Q: What does TM give for trigonal W2Mo2S7Se (space group P3m1) (remark: doubtful: it includes the strain energy of another functional's geometry)?
A: The heat of formation is -0.92 eV atom⁻¹.

Task: estimate the optB88-vdW result for tetragonal Nb2SiGeSe2 (space group P-4m2).
Answer: average volume per atom 19.5 A^3/atom

Task: estimate the HISS result for rhombohedral Pb3Sn2Se4Te (space group R3m) (sheared by +4.5% between the [0001] and [1-100] axes).
Answer: calculated band-gap energy 0.58 eV

Q: What does DFT-r2SCAN give for VPdNi2Ge2 (space group P4mm) (at 5 GPa) (remark: without LO-TO splitting)?
A: The highest phonon wavenumber at q = 0 (without LO–TO splitting) is 307 1/cm.

Q: What does PET-MAD-S 1.6 (machine-learned potential) give for monoclinic TaVSi4 (space group Cm) (remark: doubtful: the cell is unstable against strain in DFT)?
A: The bulk modulus is 131 GPa.

Task: estimate the DFT-PBEsol result for BaLu2O4 (space group Fd-3m).
Answer: static dielectric constant κ 16.7

Task: estimate the PET-MAD-S 1.6 (machine-learned potential) result for tetragonal CsRbTe (space group P4/nmm) (remark: without LO-TO splitting).
Answer: highest phonon wavenumber at q = 0 (without LO–TO splitting) 92 1/cm

Q: What does DFT (LDA) give for monoclinic LaY5Cl6 (space group Cm) (remark: doubtful: it includes the strain energy of another functional's geometry)?
A: The heat of formation is -1.62 eV atom⁻¹.